Computed values

With r²SCAN, we obtain for B on Si's site next to Mg on Si's site in 4H-SiC (P63mc) (4H polytype, charge -1, C1 symmetry) (remark: the ground state's spin is unsure) a bond length B-C (the shortest at the defect) of 1.672 Å and a net spin moment of 2 μB.